DFT results

r²SCAN+rVV10 predicts that the reaction SnCl2(g) → SnCl2* (addition to dangling bonds; the Sn atom bridges the two sites) at the two atoms of one dimer (bare Si and bare Si) on otherwise passivated Si(001)-(2×1):Cl surface (2.36 nm² supercell) has a length of the new Sn-Si bond in the product (shorter of two) of 2.63 Å and a length of the new Sn-Si bond in the product (longer of two) of 2.63 Å.